Calculated properties

Q: What does r²SCAN+rVV10//rev-vdW-DF2 give for the reaction (CH3)2NNH2* → CH3N(CH2)NH2* + H* on Rh(111) precovered with 1.3 hfac per nm² (1.57 nm² cell, hfac: hexafluoroacetylacetonate) (remark: the same calculation in rev-vdW-DF2 missed its lab check on clean surfaces' barriers; the slab's lower magnetic state isn't used)?
A: The forward barrier Ea,fwd, referenced to the adsorbed reactant is 0.65 eV.